[DFT-PBEsol] YPt2Ni3 [No. 191], Dy dopant on an Y site, sublattice concentration 1/6 (remark: doubtful): net spin magnetization integrated over the cell = 8.154 μ_B
[DFT (LDA)] ferroelectric LiTaO3 [No. 161], Sc dopant on a Li site, sublattice concentration 1/8: net spin magnetization integrated over the cell = 0.002 μ_B, largest local spin magnetic moment μ_spin = 0.000 μ_B
[DFT-PBEsol] In2Ge2O7 [Fd-3m], Cu substituting for Ge, 1 in 8: net spin magnetization integrated over the cell = 1 μ_B, largest local spin magnetic moment μ_spin = 0.402 μ_B
[r²SCAN+rVV10] thortveitite-type Sc2Ge2O7 [No. 12], P dopant on an O site (site 2 of 3), sublattice concentration 1/21: net spin magnetization integrated over the cell = 1 μ_B, largest local spin magnetic moment μ_spin = 0.387 μ_B